DFT results

At the r²SCAN+rVV10 level, a neutral Be atom on Ga's site in (2×2) reconstruction of clean GaAs(111)A (surface cell area 1.66 nm²) (remark: a carrier lies partly on the slab's underside) shows a Bader partial charge on beryllium in the outermost atomic layer of 1.56 e, a Bader charge of Be in the second subsurface layer of 1.57 e and an atoms-in-molecules charge of Be, fifth atomic layer of 1.58 e.